Calculated properties

compound; symmetry; case; functional; result
La₆SiP₂S₃; C2/m; neutral Si self-interstitial, 36-atom cell; DFT-HSE06; density of states within about 0.4 eV of the Fermi level 0.302 states/eV per atom
TiNi₂Si₂; I4/mmm; -; DFT-HSE06; energy of formation -0.66 eV/atom
(110)-oriented Hf₃Zr₂N₄ surface; C2/m; 12.1 Å film; vdW-DF-C09; density of states within about 0.2 eV of the Fermi level 0.522 states/eV per atom
bcc gold; -; substitutional Ni, 1.85% Ni; DFT-PBEsol; density of states within about 0.4 eV of the Fermi level 0.305 states/eV per atom